{"formula": "LuLi2GaS4", "sg": "I-4", "xc": "HSE06", "remark": "without LO-TO splitting", "top zone-centre optical mode [1/cm]": 351}